| Compound | Space group | Functional | Result |
|---|---|---|---|
| Pt3RhSr2Ge4 | P-4m2, #115 | r²SCAN | ⟨V_Bader⟩(Sr) 17.4 Å3; ⟨V_Bader⟩(Rh) 20.1 Å3; ⟨V_Bader⟩(Pt) 24.3 Å3; ⟨V_Bader⟩(Ge) 16.4 Å3 |
| Cu2TaHfSi4 | P4mm, #99 | r²SCAN | hafnium 5d occupation number per atom 3.5; Hf 5d-band center vs. EF (occupied states) -2.83 eV; tantalum 5d occupation number per atom 4.4; Ta 5d-band center vs. EF (occupied states) -3.07 eV; copper 3d occupation number per atom 9.7; Cu 3d-band center vs. EF (occupied states) -3.96 eV |